We ran DFT-r2SCAN on Sc$_{4}$ON$_{3}$ [Cmmm, No. 65] and found that its formation energy per atom is -2.51 eV atom⁻¹. When La$_{2}$Zn$_{2}$O$_{5}$ [Pnma, No. 62] is calculated with DFT-HSE06, the average volume per atom is 13.9 Å³ per atom. We ran r2SCAN+U on ScWO$_{4}$ [Cmmm, No. 65] and found that its MFP above which phonons contribute half of κ$_{L}$ at 300 K from the Boltzmann transport equation with r²SCAN+U is 37.0 nm and its four-phonon contribution to the total scattering rate of heat-carrying phonons at 300 K (BTE, r2SCAN+U) is 5.1 %. When Ga$_{2}$Se$_{5}$ [I4/m, No. 87] is calculated with DFT-r2SCAN, the formation energy per atom is -0.46 eV atom⁻¹. When the (100) surface of fcc copper is calculated with DFT-PBEsol, the work function φ is 4.68 eV. As measured, it has a work function of 4.5 eV (single crystal, (100) face). When the (101) surface of Fe$_{4}$Ge [I4/m, No. 87] is calculated with DFT-r2SCAN, the work function φ is 3.80 eV. When Ni$_{7}$Ga [Fm$\bar{3}$m, No. 225] is calculated with DFT-r2SCAN, the density is 9.23 g/cm^3, the energy relative to competing phases is 17 meV atom⁻¹, the energy of cohesion is 4.55 eV atom⁻¹ and the Fermi-level density of states is 1.05 per eV per atom. We ran DFT-r2SCAN on KNa2Sb [Fm-3m] and found that its formation energy per atom is -0.59 eV atom⁻¹. When Ca$_{3}$BiMn$_{4}$O$_{12}$ [Pm, No. 6] (double counting: following, bands: pbesol, kelvin: 600) is calculated with PBEsol+DMFT at 600 K, paramagnetic, with an assumed rate for phonons, the electrical resistivity at 600 K from dynamical mean-field theory is 613 micro-ohm cm and the DMFT Seebeck coefficient at 600 K is -31.8 uV/K. When Er2CS [R-3m] is calculated with r2SCAN+rVV10, the density is 8.72 g/cm^3 and the Fermi-level density of states is 0.018 per eV per atom. When Cu$_{4}$TiSe$_{4}$ [I$\bar{4}$2m, No. 121] is calculated with r2SCAN+rVV10 with independent particles and HSE06's gap, at 589 nm, the birefringence at 589 nm (if below the direct band gap) is 0.094 and the n at 589 nm (for ħω < direct E$_{g}$) is 3.65. When NiNb2O6 [Pbcn] is calculated with r2SCAN+U, the bulk elastic modulus is 166 GPa. We ran r2SCAN+rVV10 on CuIn2AsTe2 [I-4m2] and found that its lattice thermal conductivity along the a axis at 300 K from the Boltzmann transport equation with r2SCAN is 9.74 W m-1 K-1, its b-axis κ$_{l}$ at T = 300 K obtained by solving the BTE with the r²SCAN functional is 9.74 W m-1 K-1, its c-axis phonon thermal conductivity κ$_{ph}$ at T = 300 K (Boltzmann transport equation, r²SCAN meta-GGA) is 6.48 W m-1 K-1, its thermal-conductivity-weighted median phonon mean free path at 300 K from r2SCAN BTE calculations is 130.8 nm, its r2SCAN-BTE orientationally averaged lattice thermal conductivity at 300 K in the isotopically pure limit is 8.73 W m-1 K-1 and its four-phonon scattering fraction for heat-carrying modes at 300 K from the Boltzmann transport equation with r2SCAN is 18.0 %. We ran DFT-r2SCAN on Fe$_{3}$Co [P4/mmm, No. 123] and found that its hyperbolic bandwidth is 0.00 eV, its C*$_{ab}$ is 1, its L* is 77, its color coordinate a* is 1, its colour coordinate b* is 0.0 and its minimum plasma frequency over polarization directions is 6.20 eV. We ran DFT-r2SCAN on the (10$\bar{1}$) surface of Ca$_{3}$MoO$_{6}$ [P2$_{1}$/c, No. 14] and found that its surface energy per unit area is 1.03 J/m^2. When CaNiIn$_{2}$ [Cmcm, No. 63] is calculated with r2SCAN+rVV10, the hyperbolic bandwidth is 0.00 eV, the C*$_{ab}$ is 3, the L* is 76, the color coordinate a* is -1, the colour coordinate b* is -3 and the minimum plasma frequency over polarization directions is 3.73 eV. We ran DFT-r2SCAN on Sc$_{5}$GeSe$_{5}$ [C2/m, No. 12] and found that its minimum plasma frequency over polarization directions is 2.57 eV, its intermediate-to-maximum principal plasma frequency ratio is 0.92, its solar absorptance of a flat surface is 66 %, its luminous transmittance in daylight (10 nm film) is 47 %, its LSPR quality factor −ε′/ε″ (λ = 633 nm) is 0.00 and its R at 633 nm is 31 %. We ran Boltzmann equation in the hybrid HSE06, with Cu's mass set to 127.1 on RbGd$_{2}$CuS$_{4}$ [Cmcm, No. 63] (temperature: 300, mass of: Cu, mass: 127.1) and found that its mean frequency-normalised phonon broadening at 300 K from HSE06 Boltzmann transport with one element's atomic mass artificially changed is 2.46 %, its coherence fraction κ$_{C}$/κ$_{L}$ at 300 K (HSE06 phonon BTE, one element's mass changed) is 5.90 %, its four-phonon scattering fraction for heat-carrying phonons at 300 K (BTE, HSE06, one element's mass changed) is 10.8 % and its phonon mean free path at 50% cumulative lattice thermal conductivity at 300 K (BTE, HSE06, one element's mass changed) is 35.1 nm. We ran G0W0 from r2SCAN on diantimony trisulfide [P2$_{1}$/c, No. 14] (start: r²SCAN) and found that its smallest vertical quasi-particle gap at the G₀W₀ level with an r²SCAN reference is 2.49 eV and its minimum direct gap minus fundamental gap from G0W0 on top of r2SCAN is 0.02 eV. Experiment gives Sb2S3 (Pnma) a smallest direct gap of 1.72 eV (single crystal, direct, optical absorption). We ran DFT-HSE06 on GaSiO$_{3}$ [P1, No. 1] and found that its theoretical E$_{g}$^dir is 4.82 eV, its density is 3.55 g/cm^3 and its energy relative to competing phases is 88 meV atom⁻¹. When RbTlTe [Pnma] (gap: G0W0, wavelength: 365, period: 100, width: 30, height: 150) is calculated with r2SCAN+U with the gap of G0W0 from r2SCAN, with independent particles, the Re(ñ) of the film at 365 nm is 3.56 and the k$_{film}$(365 nm) is 0.95. We ran G0W0 from r2SCAN on V$_{2}$B [I4/mcm, No. 140] and found that its τ$_{e}$ at 2 eV (G₀W₀) is 6.4 fs, its G0W0 electron inelastic mean free path at 2 eV is 1.9 nm, its G0W0 electron inelastic mean free path at 5 eV is 0.5 nm, its hot-hole lifetime at 2 eV (G0W0) is 6.0 fs and its hole λ$_{inel}$ (2 eV, G₀W₀) is 1.2 nm. When the (151) surface of LaHg2Te [Cmcm] is calculated with r2SCAN+rVV10, the surface energy per unit area is 0.71 J/m^2. When GdGaCl [P$\bar{3}$m1, No. 164] is calculated with r2SCAN+rVV10, the thermal-conductivity-weighted median phonon mean free path at 300 K from r2SCAN BTE calculations is 68.7 nm and the four-phonon scattering fraction for heat-carrying modes at 300 K from the Boltzmann transport equation with r2SCAN is 6.0 %.